Calculated properties

CuInUSe3 (#63); r2SCAN+rVV10; mean atomic volume: 25.5 Å^3/atom